Q: What does DFT (PBE) give for the (100) facet of Al₃As₂Sb (space group Imm2) (d_slab = 6.2 Å) (remark: doubtful: it includes the strain energy of another functional's geometry)?
A: The surface energy is 0.7 J/m2.

Q: What does HSE06@PBE give for a 2D sheet of BiLiBr₄ (space group C2/m) (2 ML)?
A: The theoretical smallest direct gap is 3.522 eV.